DFT results

monoclinic P21/c ZrO2 with 6.25% cation-site Ba doping and 3.12% of O sites vacant for charge compensation, film constrained in plane to the (001) net of the polar phase, biaxially strained by 0%, own lowest-energy orientation, alloy modeled by one Zr30Ba2O62 SQS / r2SCAN (remark: not checked against measurements) / shortest edge of the pseudocubic cell: 5.072 Å / middle edge of the pseudocubic cell: 5.329 Å / longest edge of the pseudocubic cell: 5.331 Å
amorphous In-Ga-Zn oxide (In:Ga:Zn = 4:1:1), O atom (bonded to 4 In at 2.13 to 2.33 Å), defect-free, quenched sample 4 / LAK on r²SCAN geometries (remark: such values missed their lab check; a learned potential made the glass) / quadrupole coupling C_Q of ¹⁷O: 1.96 MHz